Within PBE, TiSi(010) surface (Cmmm) (12.6 Å thick layer) is found to have a work function of 3.58 eV.